Simulation summary

BaAuGe, (11-20) film, about 9 Å thick (on the ordered crystal's own axes) | PBEsol | lattice parameter a 4.829 Å | b 7.661 Å | mean NN distance 2.791 Å | vertical distance between the top and bottom atoms 6.917 Å
Sc₄RhPd₂Ga(101̄0) (space group R3̄m, rhombohedral), 6.7 Å thick | r2SCAN | mean NN distance 2.673 Å | slab thickness between the outermost nuclei 5.437 Å | smallest interatomic separation 2.532 Å
hematite (Fe₂O₃) | HSE06 | largest local spin magnetic moment μ_spin 4.179 Bohr magnetons [experimental value: ordered moment 4.9 μB (α, for Fe)]
MgTi₂Pt₂(101) (space group P4/mbm, tetragonal), 9.6 Å thick | r2SCAN | mean NN distance 2.567 Å | slab thickness between the outermost nuclei 9.305 Å | smallest interatomic separation 2.444 Å